First-principles data

compound	symmetry	case	method	specific surface energy [J/m^2]
SmCdGa	P-62m	(10-10) surface	DFT (r2SCAN)	1.33
ZrVO4	C2/c	(010) surface	DFT (r2SCAN)	0.88
TiVC2	R-3m, No. 166	(10-14) face	DFT (PBEsol)	1.65
barium hafnium sulfide (BaHfS3)	Pnma, No. 62	(001) face	r²SCAN+rVV10	0.80
ZrBi	Cmcm, No. 63	(041) face	r²SCAN+D4	0.99
Mo3Mn3B4	Amm2, No. 38	(102) face	DFT (r2SCAN)	3.06
Ra3Sr3Sb2N2	P63/mmc	(11-20) surface	r²SCAN+rVV10	0.70
SnH6S2Cl6	P2_13, No. 198	(110) face	r²SCAN+rVV10	0.12
Tl2BeSnTe4	I-42m, No. 121	(110) face	r²SCAN+rVV10	0.30
MgNi2W3O12	P2/c, No. 13	(010) face	r²SCAN+U	0.74
Hf2ZrGaC	Cmcm	(010) surface	DFT (r2SCAN)	2.13
spinel nickel germanate	-	(310) face	r²SCAN+U+rVV10	2.21